Calculations on a surface Ru atom (bonded to O and 9 Ru, and to Ru of the adsorbate; 1.1 Å below the adsorbate-free surface's top heavy atom; one of 2 alike) beside intact adsorbed (benzene)(1,3-cyclohexadiene)ruthenium on Ru(0001)-(2×2) with 0.25 ML of O in hcp sites (0.99 nm⁻² coverage) with r2SCAN on r2SCAN+rVV10 geometries (remark: partly dissociated, with a bond stretched by over 18%; at best metastable, as a reacted form is lower) yield a net Bader charge of the ruthenium atom in the ground state of 0.21 e, a QTAIM charge of Ru in the presence of the core hole, including the hole's charge of -0.10 e and a range of initial-state Ru 3d5/2 core-level shifts among like atoms (max − min) of 0.09 eV.

Calculations on vanadium (V, which isn't a vacancy) on Mg's site in MgO (Fm-3m) (charge +2, spin 1/2, about D4h symmetry) with r2SCAN on HSE06 geometries yield a summed spin population Σρ(Mg) of 0.01 electrons, a summed spin population Σρ(O) of 0.03 electrons and a summed spin population Σρ(V) of 0.96 electrons.

Calculations on the gas-phase abstraction Ir(Me-amd)(CO)2 + Cl → Ir(CH3NC(CH2)NCH3)(CO)2 + HCl (Me-amd: N,N'-dimethylacetamidinate) with transition-state theory with Eckart tunneling on PW6B95-D3(BJ)//ωB97X-D3(BJ) (remark: not checked against measurements; overstated, as the saddle lies below the reactants; the pair may be trapped as a complex) yield a log10 of the high-pressure-limit rate constant (cm³ molecule⁻¹ s⁻¹) at 100 °C of -9.5, a log10 of the high-pressure-limit rate constant (cm³ molecule⁻¹ s⁻¹) at 200 °C of -9.6, a log10 of the high-pressure-limit rate constant (cm³ molecule⁻¹ s⁻¹) at 300 °C of -9.9 and a log10 of the high-pressure-limit rate constant (cm³ molecule⁻¹ s⁻¹) at 400 °C of -10.1.

With RPBE on r2SCAN geometries, we obtain for Ir impurity in HfC (Fm3̄m, cubic) (chemical-potential range limited by precipitation of the pure elements or by vacancies forming spontaneously, without other compounds as competing phases) (remark: not checked against measurements) an activation energy for interstitial diffusion at equilibrium under Hf-rich conditions, referenced to the most stable site of 5.90 eV and an activation energy for interstitial diffusion at equilibrium under C-rich conditions, referenced to the most stable site of 7.02 eV.

Calculations on In on Al's site (charge 0; 0.9 Å into the amorphous Al2O3 from the interface; nearest its centre are In at 0.0 Å, O at 2.0 Å and O at 2.0 Å) in a stack of amorphous Al₂O₃ film on amorphous InGaZn₄O₇ with PBEsol on HSE06 geometries (remark: atoms' shifts narrowly missed their lab check; one small model of the interface) yield an initial-state O 1s BE with the defect minus that without it, for one atom 3.5 Å from the defect center of -0.18 eV and an initial-state Al 2p BE with the defect minus that without it, for one atom 3.6 Å from the defect center of -0.08 eV.

With rev-vdW-DF2, we obtain for the reaction Pt(CH3)2(cod)* → Pt(CH2)(CH3)(cod)* + H* on Pt(111) (cod: 1,5-cyclooctadiene) (remark: this method puts whole depositions too far uphill; an adsorbate's ring lies on the surface, and has nearly left its metal) a reaction energy relative to isolated adsorbed species, without coadsorbate interactions of -0.16 eV.

With RPBE on rescaled rev-vdW-DF2 geometries, we obtain for Co in place of one N atom in the top plane of the TiN(100) surface (Co relaxes off the site) (remark: the same calculation in rev-vdW-DF2 missed its lab check on pure metals; a lower state may have been missed) a substitution energy (Co taken from ferromagnetic solid Co, N returned to gaseous NH3 minus 3/2 H2) of 2.65 eV.

Calculations on a surface Ta atom (bonded to 10 Ta, and to N of the adsorbate; level with the adsorbate-free surface's top heavy atom; one of 2 alike) beside adsorbed atomic N on clean Ta(110) surface (0.81 nm⁻² coverage) with r2SCAN ΔSCF on r2SCAN+rVV10 geometries yield a Ta 4f7/2 core-level binding energy (CLBE, Fermi-level reference, aligned to one measured peak) of 22.30 eV, a Ta 4f7/2 chemical shift referenced to the substrate's own Ta 4f7/2 line of 0.74 eV, an initial-state term of ΔEB(Ta 4f7/2) relative to the substrate line of 0.88 eV and a relaxation contribution to the Ta 4f7/2 chemical shift with respect to the substrate peak of -0.14 eV.

With r2SCAN+rVV10 on rev-vdW-DF2 geometries, we obtain for an ordered monolayer of the thiol C4H10S (R-SH → RS* + H*, R = butyl, H* on a surface anion) on uncovered β-Ga₂O₃ (010) surface (remark: this kind of calculation missed its lab check) a most favourable monolayer density in terms of energy per molecule (of 1.46, 2.91 and 4.37) of 1.46 molecules/nm².

With DFT (LDA), we obtain for cubic (B1) Al₀.₆₇Sc₀.₃₃N with 8.33% cation-site Zn and 8.33% anion-site O substitution (cell and ions relaxed to zero stress, single Al₂₈Sc₁₆Zn₄N₄₄O₄ SQS cell) (remark: the same calculation in HSE06 missed its lab check) a theoretical energy gap (counting any defect levels) of 1.3 eV.

Calculations on an O vacancy near the SiO₂/polar-Al₀.₂₅Ga₀.₇₅N interfaces (a-SiO₂/Al₀.₂₅Ga₀.₇₅N(0001̄) N-face, interface 2, 4.1 Å into the a-SiO₂, site bonded to 2 Si) with HISS (remark: one site in one model; the same calculation in HSE06 missed its lab check) yield a defect effective U parameter centered on charge state +1 of -0.22 eV.

With rev-vdW-DF2, we obtain for the band of the Si-O stretch of OH bonded to Hf and Si (mixed with the torsion of OH bonded to Si; 2 modes per cell) at the reacting site before the step Hf-O-H* + Ti(OMe)4 → Hf-O-Ti(OMe)3* + MeOH (earlier: HfCl4 binds at O-H and loses Cl as HCl, then H2O replaces the grafted group's Cl with OH, releasing HCl (three times)) on low-cristobalite SiO₂(101) (single-silanol coverage: 4.9 nm⁻²) (supercell cross-section 1.6 nm²) (remark: not checked against measurements) a surface-normal component of the infrared intensity per cell of 41 km/mol.